First-principles data

PBE+U run on NdGd3V4O16 (neodymium gadolinium vanadium oxide) in #21 finished: E_form = -3.17 eV atom⁻¹
DFT (PBE) run on Nb5ZrN6 (niobium zirconium nitride) in #164 finished: E_form = -1.13 eV atom⁻¹
DFT (PBE) run on HfTa5N6 (hafnium tantalum nitride) in #162 finished: E_form = -1.00 eV atom⁻¹
PET-OMat-S (machine-learned potential) run on InAlNSb in #156 finished: E_form = -0.01 eV atom⁻¹
MACE-MPA-0 (machine-learned potential) run on YBiO4 (yttrium bismuth oxide) in #141 finished: E_form = -2.00 eV atom⁻¹
PBE+D3(BJ) run on MgO (magnesium oxide) finished: E_form = -2.75 eV atom⁻¹; vs measured: formation enthalpy = -601.6 kJ/mol (298 K, microcrystal)
PET-OMAD-S (machine-learned potential) run on Sc3In3GaN7 in R3m finished: E_form = -0.83 eV atom⁻¹
DFT (PBE) run on CaPbF4 (calcium lead fluoride) in #123 finished: E_form = -3.14 eV atom⁻¹